DFT results

Within GFN1-xTB (tight binding), Ga$_{4}$Al$_{2}$P$_{3}$As$_{3}$ in #8 is found to have a volume of 22.6 Å³ per atom. In$_{2}$Ga$_{2}$BAlAs$_{6}$ in #8 was studied in optB88-vdW, where its volume equals 23.9 Å³ per atom. Within PBE, Mg$_{2}$Ag$_{5}$ in #12 is found to have a shortest distance between two atoms of 2.899 Å. Within r2SCAN, chalcopyrite-type CuPN$_{2}$ (remark: doubtful) is found to have an energy of formation of -0.33 eV per atom. Ir3Te2Se4 in Cm was studied in PBEsol, where its energy of formation equals -0.34 eV per atom. YFe$_{2}$B$_{2}$ in #139 was studied in vdW-DF-cx, where its net moment equals 0.23 μB per atom. Within PBE, a (1 1 0)-oriented surface of ScVGe$_{4}$ in #22 (film thickness 6.6 Å) is found to have a density of states within about 0.2 eV of the Fermi level of 0.602 states/eV per atom. An atomically thin sheet of Nb$_{3}$Cl$_{8}$ in #164 (layer count 1) was studied in PBE+D3(BJ), where its mean distance to the nearest neighbour equals 2.476 Å, its height between the outermost atoms equals 3.480 Å and its lattice constant a equals 6.719 Å. A (11$\bar{2}$0)-oriented surface of WC-type TaC in #187 (film thickness 7.6 Å) was studied in PBE, where its work function equals 3.99 eV. In experiments on TaC (Fm-3m), the work function is 3.7 eV (in vacuum, approximate). ordered Sn$_{0.375}$Si$_{0.625}$ in #146 was studied in LDA, where its density of states within about 0.4 eV of the Fermi level equals 0.243 states/eV per atom. Within LDA, an atomically thin sheet of MnFeCl$_{4}$ in #12 (2L) is found to have a density of states within about 0.2 eV of the Fermi level of 0.759 states/eV per atom, a spin polarisation near the Fermi level of -97.91 % and a largest spin moment on one atom of 4.484 μB. Va$_{\mathrm{Si}}^{×}$ (site 4 of 4) in ordered Sn$_{0.5}$Ge$_{0.5}$Si$_{2}$N$_{4}$ in #6 (28-atom supercell) was studied in PBE, where its net spin moment of the cell equals 4 μB. Within PBE+D3(BJ), Cl$_{\mathrm{S}}$ in Sn$_{3}$SSe$_{5}$ in #156 (1-in-4 replacement) is found to have a lattice constant a of 3.818 Å, a lattice constant c of 18.08 Å, a mean distance from the doped site to its 3 nearest neighbours of 2.804 Å and a change in volume per atom of 0.604 %. Sn$_{\mathrm{Zn}}$ (site 1 of 5) in MgZn$_{5}$O$_{6}$ in #8 (1-in-15 replacement) was studied in PBE (remark: doubtful: it includes the strain energy of another functional's geometry), where its substitution energy equals 1.71 eV. A (0 1 0)-oriented surface of ordered In$_{0.8}$Al$_{0.2}$P$_{0.8}$Sb$_{0.2}$ in #8 (film thickness 6.3 Å) was studied in PBE, where its ionization potential equals 5.15 eV. Within PBE, a (0 1 0)-oriented surface of ordered PdGe$_{0.5}$Si$_{0.5}$ in #31 (film thickness 11.6 Å) is found to have a mean distance to the nearest neighbour of 2.487 Å, a distance between the film's outermost nuclei of 10.73 Å and a shortest distance between two atoms of 2.411 Å.